Calculated properties

[r2SCAN on HSE06 geometries] gallium nitride, Al_Ga–Be_Ga pair, charge 0, spin 1/2, about Cs symmetry, nucleus: Ga with 4 N at 1.93 to 1.95 Å, 1.94 Å from the atom with the most spin, mean of 2 alike: quadrupole coupling eQVzz/h of ⁶⁹Ga = 13.7 MHz, net spin on the atom (in its Voronoi cell) = -0.007 electrons
[harmonic transition-state theory on RPBE//rev-vdW-DF2] Si2H6* → SiH3SiH2* + H* step on Si-terminated t-WSi2(112) at a CH3 precoverage of 4.8 nm⁻², supercell area of 1.24 nm²: log10 of the reaction probability per collision from the gas (300 °C, if the layer doesn't block it) = -18.6
[HSE06+D3(BJ)//r2SCAN+rVV10] Fe/MgO(100) (single adatom, bare surface), adsorption only, no surface reaction (remark: the same calculation in r2SCAN+rVV10 missed its lab check): binding energy against the free atom (positive if bound) = 1.44 eV
[ωB97X-D3(BJ)] the gas-phase protolysis Si(CH3)4 + PH3 → CH3Si(CH3)2PH2 + CH4: Si-P distance (new bond in the first product) = 2.25 Å, Si-P Mayer bond order (new bond in the first product) = 1.04, Hirshfeld charge on the Si in the first product = 0.33 e, H-C distance (new bond in the second product) = 1.10 Å, H-C Mayer bond order (new bond in the second product) = 1.00